crystal; case; functional; remark; result
(010) β-Ga2O3 hydroxylated to 5.8 bridging and 5.8 terminal OH/nm²; "surface Ga atom (bonded to 5 O, and to N of the adsorbate; 1.7 Å below the adsorbate-free surface's top heavy atom) beside the adsorbed product of the step O-H* + Hf(NMe2)4 → O-Hf(NMe2)3* + HNMe2, at a coverage of 0.73/nm²"; PBEsol ΔSCF on r²SCAN+rVV10 geometries; "its lab check passed, but had no case like this; the product may have lower forms"; Ga 2p3/2 binding energy shift relative to the substrate peak -0.41 eV
bare amorphous InGaZnO4; "surface Ga atom (bonded to 3 O, and to N of the adsorbate; 1.8 Å below the adsorbate-free surface's top heavy atom) beside reacted Ta(NMe2)5 (split into C8H24N4Ta (on Ga and O) and C2H6N (on Ga)), coverage 0.86 per nm²"; r²SCAN ΔSCF on r²SCAN+rVV10 geometries; "its lab check passed, but had no case like this; one small patch, and a learned potential made the glass; other products may be lower"; "Ga 2p3/2 binding energy shift relative to the substrate peak -0.29 eV; initial-state term of ΔEB(Ga 2p3/2) relative to the substrate line -0.30 eV; Ga 2p3/2 core-level shift from the substrate line (final-state part only) 0.01 eV"
clean GaN(10-10); "surface Ga atom (bonded to 3 N, and to N of the adsorbate; level with the adsorbate-free surface's top heavy atom; Ga-N 1.87 to 1.98 Å, Ga-adsorbate N 2.04 Å; one of 2 alike) beside the adsorbed product of the step Hf(NMe2)4 → Hf(NMe2)3* + NMe2*, at a coverage of 1.01/nm²"; HSE06 ΔSCF on r²SCAN+rVV10 geometries; "its lab check passed, but had no case like this; the product may have lower forms"; Ga 2p3/2 binding energy shift relative to the substrate peak 0.12 eV
Ru(0001)-(2×2) with 0.25 ML of O in hcp sites; "Ga atom (in C4H10Ga; bonded to 2 C, and to 3 Ru of the surface) of reacted GaEt3 (split into C4H10Ga (on Ru) and C2H5 (on Ru)), at a coverage of 0.99/nm²"; r²SCAN ΔSCF on r²SCAN+rVV10 geometries; "not checked against measurements; other products may be lower"; "core-level Ga 2p3/2 binding-energy shift (relative to Ga bonded to 3 C in gaseous GaEt3, after adding the adsorbate-free surface's work function) -1.63 eV; initial-state part of the Ga 2p3/2 shift (relative to Ga bonded to 3 C in gaseous GaEt3, after adding the adsorbate-free surface's work function) 1.36 eV; final-state (screening) part of the Ga 2p3/2 shift (relative to Ga bonded to 3 C in gaseous GaEt3, after adding the adsorbate-free surface's work function) -2.99 eV"
Ir(111), with a quarter layer of O in fcc hollows (2×2); Ga atom (bonded to 3 C, and to O of the surface) of intact adsorbed GaEt3, coverage 0.98 per nm²; RPBE ΔSCF on r²SCAN+rVV10 geometries; "not checked against measurements; at best metastable, as a reacted form is lower"; core-level Ga 2p3/2 binding-energy shift (relative to Ga bonded to 3 C in gaseous GaEt3, after adding the adsorbate-free surface's work function) -1.60 eV
clean MgO(100); Ga atom (bonded to 3 C, and to O of the surface) of intact adsorbed GaMe3, at a coverage of 0.71/nm²; HSE06 ΔSCF on r²SCAN+rVV10 geometries; not checked against measurements; Ga 2p3/2 XPS chemical shift vs. Ga bonded to 3 C in gas-phase TMGa -2.26 eV
silicon (100) surface (2×1) whose dimers each carry one hydrogen atom and one OH group, with all the groups on the same side of the row; Ga atom (bonded to 3 C, and to O of the surface) of intact adsorbed GaMe3, at a coverage of 0.85/nm²; PBEsol ΔSCF on r²SCAN+rVV10 geometries; not checked against measurements; Ga 2p3/2 XPS chemical shift vs. Ga bonded to 3 C in gas-phase TMGa -2.32 eV
low-cristobalite SiO2 (101) facet terminated by single silanols at 4.9/nm²; Ga atom (bonded to O of the surface) of reacted GaMe (split into GaHO (with OH from the slab, with no bond to the surface) and CH3 (on Si)), at a coverage of 0.61/nm²; HSE06 ΔSCF on r²SCAN+rVV10 geometries; "not checked against measurements; other products may be lower"; core-level Ga 2p3/2 binding-energy shift (relative to Ga bonded to C in gaseous GaMe) -0.26 eV
clean GaAs(110); "surface Ga atom (bonded to 3 As, and to O of the adsorbate; 0.5 Å below the adsorbate-free surface's top heavy atom) beside intact adsorbed MeOH, at a coverage of 0.74/nm²"; r²SCAN ΔSCF on r²SCAN+rVV10 geometries; its lab check passed, but had no case like this; "Ga 2p3/2 binding energy shift relative to the substrate peak 0.19 eV; initial-state term of ΔEB(Ga 2p3/2) relative to the substrate line -0.17 eV; Ga 2p3/2 core-level shift from the substrate line (final-state part only) 0.36 eV"
TiSi2(001) (Strukturbericht C54, clean surface); Ga atom (bonded to 3 C, and to Si and Ti of the surface) of intact adsorbed GaEt3, at a coverage of 0.64/nm²; r²SCAN ΔSCF on r²SCAN+rVV10 geometries; "not checked against measurements; the thin slab distorts; the surface is metastable, as it has a lower form; at best metastable, as a reacted form is lower"; "core-level Ga 2p3/2 binding-energy shift (relative to Ga bonded to 3 C in gaseous GaEt3, after adding the adsorbate-free surface's work function) -2.85 eV; initial-state part of the Ga 2p3/2 shift (relative to Ga bonded to 3 C in gaseous GaEt3, after adding the adsorbate-free surface's work function) -0.20 eV; final-state (screening) part of the Ga 2p3/2 shift (relative to Ga bonded to 3 C in gaseous GaEt3, after adding the adsorbate-free surface's work function) -2.65 eV"
bare Cu(111) surface; Ga atom (bonded to Cl, and to 3 Cu of the surface) of intact adsorbed GaCl, at a coverage of 1.14/nm²; RPBE ΔSCF on r²SCAN+rVV10 geometries; not checked against measurements; ΔEB(Ga 2p3/2) relative to Cl-bonded Ga in GaCl gas with the surface's pre-adsorption work function added -3.72 eV